With r2SCAN+D3(BJ)-ATM, we obtain for the (001) surface of ScCu2Si [Cmcm] (12.6 Å film) a density of states within about 0.2 eV of the Fermi level of 0.284 states/eV per atom.